When a (11-20)-oriented surface of Sr3V2O8 (strontium orthovanadate) in No. 166 is calculated with r2SCAN, the γ_surf is 0.79 J m-2.
We ran r2SCAN on AlSiO3 in No. 162 and found that its modulus of rigidity is 97 GPa and its elastic modulus is 244 GPa.
We ran r2SCAN on FeNi4 (121) in No. 87 and found that its γ_surf is 2.15 J m-2.
When YMn2Ge2 (001) in No. 139 is calculated with r2SCAN, the work function φ is 3.13 eV.
We ran r2SCAN+U+rVV10 on Gd2W4O15 in No. 14 and found that its density ρ is 6.40 g/cm3 and its decomposition energy ΔEd (compound minus competing phases) is 56 meV atom⁻¹.
When Na3Ti2Si2O8(PO4) in Cc is calculated with HSE06, the formation energy per atom is -2.74 eV per atom.
We ran r2SCAN, from the optical spectrum on Rh2InSi in No. 59 and found that its intraband plasma frequency is 4.70 eV.
We ran r2SCAN on BaPdCuAl5 in No. 99 and found that its density ρ is 4.60 g/cm3, its decomposition energy ΔEd (compound minus competing phases) is 83 meV atom⁻¹, its atomisation energy per atom is 3.89 eV per atom and its density of states at the Fermi level is 0.42 per eV per atom.
When Cu2CdSnTeS3 in No. 8 is calculated with HSE06, the calculated energy gap is 0.95 eV.
We ran PBEsol on Y3Zr2N4 in No. 164 and found that its magnetization M is 0.00 μB/atom.
We ran r2SCAN on Zr8Sn4CN3 in P-3m1 and found that its modulus of rigidity is 80 GPa and its elastic modulus is 202 GPa.
We ran r2SCAN on Ca2SiO4 (dicalcium silicate) in No. 74 and found that its phonon thermal conductivity κph in the direction where it is highest, from the Boltzmann equation with r2SCAN at 300 K is 7.83 W/m-K and its relative increase in r²SCAN κ_lat at T = 300 K on removing phonon-isotope scattering is 0.6 %.
When Bi5Se8 in No. 216 is calculated with r2SCAN+rVV10, the modulus of rigidity is 4 GPa and the elastic modulus is 13 GPa.
We ran r2SCAN, of the electrons alone, at long wavelengths on AgC3N4H2 in No. 33 and found that its birefringence δ is 0.368 and its refractive index (RI) is 1.843.
We ran Boltzmann equation in r2SCAN on sillimanite (Al2SiO5) (temperature: 300) and found that its average lattice thermal conductivity at 300 K (r2SCAN) is 18.79 W/m-K, its minimum over directions of the lattice thermal conductivity κl at 300 K from r2SCAN Boltzmann transport is 13.27 W/m-K, its ratio of maximum to minimum directional lattice thermal conductivity at 300 K from the Boltzmann transport equation with the r2SCAN functional is 2.18, its r2SCAN BTE mode-averaged phonon linewidth normalized by frequency at 300 K is 0.85 % and its proportion of κL due to wave-like phonon tunnelling at 300 K (Boltzmann equation, r2SCAN) is 4.07 %. Experimentally, Al2SiO5 (Pnma) has a thermal conductivity of 9.11 W/(m K) (sillimanite, 298 K).
We ran r2SCAN on Nb3Te2 (001) in No. 139 and found that its γ_surf is 0.07 J m-2.
When half-Heusler TiPtSn in F-43m is calculated with r2SCAN+rVV10, the density ρ is 10.23 g/cm3, the decomposition energy ΔEd (compound minus competing phases) is -244 meV atom⁻¹ and the atomisation energy per atom is 5.77 eV per atom.
We ran r2SCAN+D4 on the (131) surface of Ge5Te6 in C2/m and found that its γ_surf is 0.30 J m-2.
We ran r2SCAN on LaScGe2O7 in No. 5 and found that its phonon thermal conductivity κph in the direction where it is highest, from the Boltzmann equation with r2SCAN at 300 K is 4.75 W/m-K.
We ran r2SCAN, with independent particles on Hf6Zr3N in No. 36 and found that its 365 nm k value of the film is 2.83 and its film n at 365 nm is 2.04.
We ran HSE06 on CuMg2GaSe4 in No. 121 and found that its calculated energy gap is 2.21 eV.
When Sr2Cu2ZrS5 in No. 12 is calculated with r2SCAN, the formation energy per atom is -1.65 eV per atom.
When calcium ferrite-type CaAl2O4 in No. 62 is calculated with r2SCAN0, the magnetization M is 0.00 μB/atom.
We ran HSE06 on 2H-tungsten ditelluride and found that its calculated Eg^dir is 1.47 eV.